Compound; System; Theory; Remark; Transition level above valence band of 4H-SiC (-1/-2) [eV]; Transition level above valence band of 4H-SiC (-2/-3) [eV]
a C vacancy with N in place of Si beside it near the interface of SiO2 on the polar faces of 4H-SiC; 3.8 Å into the 4H-SiC from interface 1, the Si face, (0001), of 4H-SiC against SiO2; TASK; "one site in one model; the defect moves or rebonds away from this site; includes a wider rearrangement of the stack; the same calculation in HSE06 missed its lab check"; 1.69; 2.37